crystal  case  functional  remark  nearest Ir neighbour distance from the Ag solute [Å]  Bader charge on the Ag solute atom [e]  Voronoi atomic volume of segregated Ag [Å^3]
Ag-decorated coherent Ir(111)/Ru(0001) interface  lowest-energy site, 1 solute per 0.77 nm², 1:1 coincidence of surface cells, 0° rotation, Ru strained 0.5% and 0.5%  DFT (r2SCAN)  an idealized interface, with no sites tried inside the Ru  2.75  0.20  14.9